Calculated properties

Calculations on H2O adsorbed on a full inhibitor layer of methanethiol (bound by MeSH → CH3S* + ½ H2; 8.1 per nm²) on clean W(110) surface (A = 1.48 nm² per cell) with rev-vdW-DF2//r2SCAN+rVV10 (remark: r2SCAN+rVV10 missed its lab check on layers' densities and losses) yield an E_ads of the molecule (negative = bound) of -0.24 eV.

Calculations on bis(ethylcyclopentadienyl)ruthenium adsorbed on a full inhibitor layer of 1,2-ethanedithiol (bound by ethanedithiol → C2H5S2* + ½ H2; 6.1 per nm²), less one molecule per cell, on bare Cu(111) (1.48 nm² cell) with r2SCAN+rVV10 (remark: not checked against measurements; the reference layer relaxed to a lower form) yield an E_ads of the molecule (negative = bound) of -0.83 eV.